Q: What does GGA-PBEsol give for InGaB2N4 [Amm2]?
A: The hole mass (harmonic mean over directions) is 0.495 m_e, the shear modulus (Hill average) is 122.0 GPa, the Young's modulus (Hill average) is 311.4 GPa, the Poisson's ratio (Hill average) is 0.276 and the longitudinal speed of sound in a polycrystal is 8.165 km/s.

Task: estimate the PBEsol+DMFT result for RuHfSb [F-43m, no. 216].
Answer: largest lasting moment of a d shell in the paramagnet 0.114 μB, largest instantaneous moment of a d shell 1.436 μB and mass enhancement of the quasiparticles 1.068